First-principles data

## CH<sub>3</sub>OH* → CH<sub>3</sub>* + OH* on Al-terminated θ-CuAl<sub>2</sub>(001)
RPBE//rev-vdW-DF2 results
remark: not checked against measurements
Δ<sub>r</sub>E for separately adsorbed species: -1.65 eV

## reaction Cu(acac)* + O* → Cu(CH3C(O)CHC(CH2)O)* + OH* on Cu(111), acac: acetylacetonate
r²SCAN+rVV10//rev-vdW-DF2 results
remark: this method puts whole depositions too far uphill
Δ<sub>r</sub>E for separately adsorbed species: -0.20 eV

## surface reaction acac(ads) + O(ads) → CH<sub>3</sub>C(O)CHC(CH<sub>2</sub>)O(ads) + OH(ads) on Ru(0001), acac: acetylacetonate
optB88-vdW//rev-vdW-DF2 results
remark: not checked against measurements
Δ<sub>r</sub>E for separately adsorbed species: 0.24 eV

## the reaction CHOH* → CH* + OH* on Ni(111)
optB88-vdW//rev-vdW-DF2 results
remark: not checked against measurements
Δ<sub>r</sub>E for separately adsorbed species: -0.85 eV